r2SCAN gives Sc_Zr (3-fold site) in Zr3AlC2 MAX phase (4.17% Sc doping) a density of states N(E) averaged over approximately E_F ± 0.4 eV of 0.282 states/eV per atom.

PBEsol predicts that HfRuCoAl (space group F-43m, No. 216) has a density of states N(E) averaged over approximately E_F ± 0.4 eV of 0.239 states/eV per atom.

HSE06 gives Ca_Sr (16-fold site) in Sr3Ag11 (space group C2/m, No. 12) (substituted fraction x = 1/6) a density of states N(E) averaged over approximately E_F ± 0.4 eV of 0.300 states/eV per atom.

r2SCAN predicts that Au2In2BiSb (space group P-4m2, No. 115) has a density of states N(E) averaged over approximately E_F ± 0.4 eV of 0.371 states/eV per atom.

r2SCAN predicts that v_V^{0} in V3Cu (space group Pm-3n, No. 223) (supercell size: 32 atoms) (remark: doubtful) has a density of states N(E) averaged over approximately E_F ± 0.4 eV of 1.039 states/eV per atom, a spin polarisation of the electronic states near the Fermi level of 1.40 %, a net spin magnetisation per cell of 2.699 μ_B and a maximum site-projected spin moment of 1.713 μ_B.

LDA gives V_C^{0} (site 3 of 3) in SnSi5C3Ge3 (space group Pmm2, No. 25) (supercell size: 48 atoms) a density of states N(E) averaged over approximately E_F ± 0.4 eV of 0.165 states/eV per atom.

r2SCAN predicts that V_Al^{0} in MgAu8Al2 (space group P-1, No. 2) (supercell size: 33 atoms) has a density of states N(E) averaged over approximately E_F ± 0.4 eV of 0.267 states/eV per atom.

vdW-DF2 gives Ba4PdCuZn2 (space group P-6m2, No. 187) a density of states N(E) averaged over approximately E_F ± 0.4 eV of 0.910 states/eV per atom.

r2SCAN predicts that Ni4AgS8 (space group F-43m, No. 216) has a density of states N(E) averaged over approximately E_F ± 0.4 eV of 0.502 states/eV per atom.

PBEsol gives PbCuTe2 (space group P4/nmm, No. 129) a density of states N(E) averaged over approximately E_F ± 0.4 eV of 0.254 states/eV per atom.

r2SCAN predicts that In_Zn^{0} in Zn2In3 (space group P6_3/mmc, No. 194) (supercell size: 30 atoms) has a density of states N(E) averaged over approximately E_F ± 0.4 eV of 0.348 states/eV per atom.

LDA gives Ge3SiC (space group C2/m, No. 12) a density of states N(E) averaged over approximately E_F ± 0.4 eV of 0.079 states/eV per atom.

r2SCAN predicts that Fe7Rh (space group R-3m, No. 166) has a density of states N(E) averaged over approximately E_F ± 0.4 eV of 0.645 states/eV per atom, a spin polarisation of the electronic states near the Fermi level of -52.44 % and a maximum site-projected spin moment of 2.891 μ_B.

LDA gives Ti_Fe^{0} in Ti2MnFePt2Al2 (space group P-4m2, No. 115) (supercell size: 32 atoms) a density of states N(E) averaged over approximately E_F ± 0.4 eV of 0.648 states/eV per atom, a spin polarisation of the electronic states near the Fermi level of -1.08 %, a net spin magnetisation per cell of 4.167 μ_B and a maximum site-projected spin moment of 1.181 μ_B.

r2SCAN-L predicts that O_i^{0} in Pd9AgBi2 (space group P4/mmm, No. 123) (supercell size: 24 atoms) has a density of states N(E) averaged over approximately E_F ± 0.4 eV of 0.660 states/eV per atom.

HSEsol predicts that Al substituting for Sn in Pd9CuSn2 (space group P4/mmm) (1 in 4) has a density of states N(E) averaged over approximately E_F ± 0.4 eV of 0.556 states/eV per atom.

r2SCAN predicts that Ta_Hf (6-fold site) in Hf3Ge2 (space group P4/mbm, No. 127) (16.7% Ta doping) has a density of states N(E) averaged over approximately E_F ± 0.4 eV of 0.530 states/eV per atom.

PBEsol gives Rh_Co^{0} in SrRhCoSi2 (space group I-4m2, No. 119) (supercell size: 25 atoms) a density of states N(E) averaged over approximately E_F ± 0.4 eV of 0.416 states/eV per atom.

HSE06 predicts that Hf_Ti in TiMnGa4 (space group P4/mmm, No. 123) (substituted fraction x = 1/4) has a density of states N(E) averaged over approximately E_F ± 0.4 eV of 0.216 states/eV per atom.

HSEsol predicts that MgNiSi (space group Pnma, No. 62) has a density of states N(E) averaged over approximately E_F ± 0.4 eV of 0.283 states/eV per atom.

PBEsol predicts that Pd_Sn^{0} in Pd3AuSn2Sb6 (space group R-3, No. 148) (supercell size: 24 atoms) has a density of states N(E) averaged over approximately E_F ± 0.4 eV of 0.395 states/eV per atom.

HSE06 predicts that TiCu2Al (space group P6_3/mmc, No. 194) has a density of states N(E) averaged over approximately E_F ± 0.4 eV of 0.322 states/eV per atom.

vdW-DF-cx predicts that Y_Cr in trichromium silicide (space group Pm-3n, No. 223) (substituted fraction x = 1/24) has a density of states N(E) averaged over approximately E_F ± 0.4 eV of 0.711 states/eV per atom.

LDA predicts that Si_Ge^{0} in Pt5NiGeSi2 (space group C2, No. 5) (supercell size: 36 atoms) has a density of states N(E) averaged over approximately E_F ± 0.4 eV of 0.334 states/eV per atom.